First-principles data

At the LAK on r2SCAN geometries level, a Ga atom (bonded to 4 O; 2.82 Å from the defect) at an O vacancy holding one H (charge +1; as H on metal; the missing O was bonded to 1 In, 1 Ga and 1 Zn; nearest metals Zn at 1.8 Å, In at 2.0 Å, Ga at 2.8 Å, Zn at 3.0 Å and Zn at 3.3 Å) in low-density amorphous structure of InGaZnO₄ at 5.24 grams per cubic centimetre (remark: such values missed their lab check; a learned potential made the glass; the structure isn't a minimum in HSE06) shows a ⁷¹Ga quadrupolar coupling constant C_Q of 29.9 MHz.